DFT results

Crystal; Space group; Method; G_Hill [GPa]; E_Hill [GPa]; Second-order elastic constant C11 [GPa]; Second-order elastic constant C12 [GPa]; Second-order elastic constant C13 [GPa]; Second-order elastic constant C33 [GPa]
WSiC2; P63mc; SevenNet-l3i5 (machine-learned potential); 83.04; 227.5; 421.0; 209.3; 215.4; 508.8